Computed values

1. cubic indium(III) phosphide (F4̄3m), defect pair of an oxygen substitutional on phosphorus and phosphorus on the indium site, in the q = +1 charge state: r²SCAN (remark: such values missed their lab check, which had only other elements; one k-point can split like atoms by about 0.3 eV) defect-induced change in the 2p binding energy of one phosphorus atom 1.7 Å from the center of the defect (initial-state model, relative to the perfect crystal) 1.80 eV, initial-state EB(defective) − EB(pristine) for In 3d, averaged over 3 atoms 2.9 Å from the defect center 0.48 eV, initial-state EB(defective) − EB(pristine) for P 2p, averaged over 3 atoms 3.3 Å from the defect center 0.88 eV, initial-state EB(defective) − EB(pristine) for In 3d, averaged over 5 atoms 4.3 Å from the defect center 0.40 eV, initial-state EB(defective) − EB(pristine) for P 2p, averaged over 3 atoms 5.0 Å from the defect center 0.10 eV
2. zincblende gallium(III) phosphide (F4̄3m), platinum substitutional on gallium, in the q = -3 charge state: r²SCAN (remark: such values missed their lab check, which had only other elements; one k-point can split like atoms by about 0.3 eV) initial-state EB(defective) − EB(pristine) for P 2p, averaged over 4 atoms 2.3 Å from the defect center -1.18 eV, initial-state EB(defective) − EB(pristine) for Ga 2p, averaged over 11 atoms 3.8 Å from the defect center -1.05 eV